Computed values

formula & system & functional & remark & result \\
\hline
Hf0.5Zr0.5O2 in the tetragonal P42/nmc structure with Gd replacing 12.5% of the cations, charge-balanced by vacancies on 3.12% of the O sites & film constrained in plane to the (111) net of the polar phase, biaxially strained by -2%, own lowest-energy orientation, alloy modeled by one Hf14Zr14Gd4O62 SQS & r2SCAN+rVV10 & the tetragonal cell is distorted, and is tetragonal only on average; nearer to cubic than to tetragonal & effective coordination of O atoms 3.5; average length of bonds to O 2.162 Å \\
HfO2 in the antipolar Pbca structure, dual-substituted on the cation sublattice with 12.5% Lu and 12.5% Ta & stress-free, Hf24Lu4Ta4O64 SQS supercell, one configuration & r2SCAN+rVV10 & - & effective coordination of O atoms 3.4; average length of bonds to O 2.126 Å \\
monoclinic (P21/c) HfO2 with La on 6.25% of the cation sites and Ta on 6.25% of the cation sites & clamped to the polar phase's (001) plane at +2% biaxial strain, in its own lowest orientation, one quasi-random Hf28La2Ta2O64 cell & r2SCAN+rVV10 & - & effective coordination of O atoms 3.3; average length of bonds to O 2.127 Å \\
antipolar o-Hf0.5Zr0.5O2 (Pbca) with 6.25% Ga cation substitution compensated by 1.56% vacancies on the O sublattice & film constrained in plane to the (001) net of the polar phase, biaxially strained by +1%, own lowest-energy orientation, alloy modeled by one Hf15Zr15Ga2O63 SQS & r2SCAN+rVV10 & - & effective coordination of O atoms 3.4; average length of bonds to O 2.131 Å \\
Hf0.5Zr0.5O2:Ba (3.12 cat%) in the monoclinic P21/c phase with compensating V_O on 1.56% of sites & film constrained in plane to the (001) net of the polar phase, biaxially strained by -2%, own lowest-energy orientation, alloy modeled by one Zr16Hf15BaO63 SQS & r2SCAN+rVV10 & - & effective coordination of O atoms 3.3; average length of bonds to O 2.115 Å \\
monoclinic (P21/c) Hf0.5Zr0.5O2 with Mg on 6.25% of the cation sites and compensating vacancies on 3.12% of the O sites & clamped to the polar phase's (001) plane at -2% biaxial strain, in its own lowest orientation, one quasi-random Hf15Zr15Mg2O62 cell & r2SCAN+rVV10 & - & effective coordination of O atoms 3.4; average length of bonds to O 2.108 Å \\
cerium-doped Hf0.25Zr0.75O2, monoclinic P21/c polymorph, 6.25% cation-site doping & stress-free, Zr23Hf7Ce2O64 SQS supercell, one configuration & r2SCAN+rVV10 & - & effective coordination of O atoms 3.4; average length of bonds to O 2.147 Å \\
polar orthorhombic (Pca21) Hf0.5Zr0.5O2 with Sc on 6.25% of the cation sites and compensating vacancies on 1.56% of the O sites & (111) film, in-plane biaxial strain +2%, a single quasi-random Hf15Zr15Sc2O63 configuration & r2SCAN+rVV10 & - & effective coordination of O atoms 3.4; average length of bonds to O 2.144 Å \\
Hf0.5Zr0.5O2 in the tetragonal P42/nmc structure with Y replacing 6.25% of the cations, charge-balanced by vacancies on 1.56% of the O sites & stress-free, Hf15Zr15Y2O63 SQS supercell, one configuration & r2SCAN+rVV10 & - & effective coordination of O atoms 3.4; average length of bonds to O 2.159 Å \\
tetragonal (P42/nmc) Hf0.5Zr0.5O2 with Al on 12.5% of the cation sites and F on 6.25% of the anion sites & stress-free, one quasi-random Hf14Zr14Al4O60F4 cell & r2SCAN+rVV10 & the tetragonal cell is distorted, and is tetragonal only on average & effective coordination of O atoms 3.1; average length of bonds to O 2.087 Å; effective coordination of F atoms 1.8; average length of bonds to F 1.987 Å \\
Hf0.5Zr0.5O2 in the tetragonal P42/nmc structure with Sr replacing 3.12% of the cations, charge-balanced by vacancies on 1.56% of the O sites & film constrained in plane to the (111) net of the polar phase, biaxially strained by -1%, own lowest-energy orientation, alloy modeled by one Zr16Hf15SrO63 SQS & r2SCAN+rVV10 & the tetragonal cell is distorted, and is tetragonal only on average & effective coordination of O atoms 3.3; average length of bonds to O 2.141 Å \\
antipolar orthorhombic (Pbca) Hf0.5Zr0.5O2 with Y on 6.25% of the cation sites and compensating vacancies on 1.56% of the O sites & clamped to the polar phase's (111) plane at +1% biaxial strain, in its own lowest orientation, one quasi-random Hf15Zr15Y2O63 cell & r2SCAN+rVV10 & - & effective coordination of O atoms 3.4; average length of bonds to O 2.150 Å \\
tetragonal (P42/nmc) ZrO2 with Gd on 12.5% of the cation sites, Si on 6.25% of the cation sites and compensating vacancies on 3.12% of the O sites & stress-free, one quasi-random Zr26Gd4Si2O62 cell & r2SCAN+rVV10 & the tetragonal cell is distorted, and is tetragonal only on average & effective coordination of O atoms 3.1; average length of bonds to O 2.098 Å \\
Hf0.5Zr0.5O2 in the tetragonal P42/nmc structure with Lu replacing 6.25% of the cations, charge-balanced by vacancies on 1.56% of the O sites & film constrained in plane to the (111) net of the polar phase, biaxially strained by -2%, own lowest-energy orientation, alloy modeled by one Hf15Zr15Lu2O63 SQS & r2SCAN+rVV10 & the tetragonal cell is distorted, and is tetragonal only on average & effective coordination of O atoms 3.4; average length of bonds to O 2.146 Å \\
(La, Ta) co-doped monoclinic ZrO2 (P21/c) with 3.12% La and 3.12% Ta on the cation sites & stress-free, Zr30LaTaO64 SQS supercell, one configuration & r2SCAN+rVV10 & - & effective coordination of O atoms 3.4; average length of bonds to O 2.143 Å \\
tetragonal (P42/nmc) HfO2 with La on 12.5% of the cation sites, Ce on 6.25% of the cation sites and compensating vacancies on 3.12% of the O sites & stress-free, one quasi-random Hf26La4Ce2O62 cell & r2SCAN+rVV10 & the tetragonal cell is distorted, and is tetragonal only on average & effective coordination of O atoms 3.3; average length of bonds to O 2.161 Å \\